Computed values

At the harmonic transition-state theory on rev-vdW-DF2 level, the reaction MoCl5* → MoCl4* + Cl* on Mo(321) precovered with 16.2 B per nm² (1.11 nm² cell) (remark: this method missed its lab check on clean surfaces' barriers; it may split as it lands; the search may have missed a lower arrangement of the layer; may be too fast, as any rise to the separated fragments isn't counted) shows a 200 °C forward rate constant, log10(k/s⁻¹) of 10.6, a 300 °C forward rate constant, log10(k/s⁻¹) of 11.0 and a 400 °C forward rate constant, log10(k/s⁻¹) of 11.3.